First-principles data

Q: What does PBE0-D3(BJ) give for gaseous BiEtCl2?
A: The Bi-C distance (centre to ligand) is 2.247 Å, the Bi-Cl distance (centre to ligand) is 2.444 Å, the intrinsic atomic orbital charge on the central Bi is 1.00 e and the Bader charge on the central Bi is 1.33 e.

Task: estimate the ωB97X-D3(BJ) result for gaseous BiPh3 (name: triphenylbismuth).
Answer: Bi-C distance (center to ligand) 2.217 Å and C-Bi-C angle 94 degrees

Q: What does PBE0-D3(BJ) give for gaseous BiMeCl2?
A: The Bi-C distance (centre to ligand) is 2.228 Å, the Bi-Cl distance (centre to ligand) is 2.442 Å, the intrinsic atomic orbital charge on the central Bi is 1.03 e and the Bader charge on the central Bi is 1.36 e.